Simulation summary

Pca2_1 HfO2 (011) slab in vacuum (8 cation layers), c as the polar axis, biaxial strain of -3%, OH⁻/H⁺ adsorbed on the positive/negative polar surfaces, 1 each per 35 Å² by one-shot HSE06 on r2SCAN+rVV10 orbitals and geometries (remark: not checked against measurements) → parent-crystal energy at the film's strain, referenced to the bulk monoclinic P21/c phase at zero strain 155.6 meV per cation
Pca2_1 Hf0.5Zr0.5O2 (011) slab in vacuum (8 cation layers), polar axis c, Hf and Zr in alternate planes, at -1.5% biaxial strain, bare, faces named by its polarization as cut by LDA on r2SCAN+rVV10 geometries (remark: not checked against measurements) → parent-crystal energy at the film's strain, referenced to the bulk monoclinic P21/c phase at zero strain 40.3 meV per cation
slab model of the tetragonal ZrO2 (100) surface (P42/nmc, free-standing, 8 cation layers), 3.6 × 3.6 × 5.2 Å cell setting, -3% equibiaxial strain, adsorbate-free by r2SCAN on r2SCAN+rVV10 geometries (remark: not checked against measurements) → parent-crystal energy at the film's strain, referenced to the bulk monoclinic P21/c phase at zero strain 155.0 meV per cation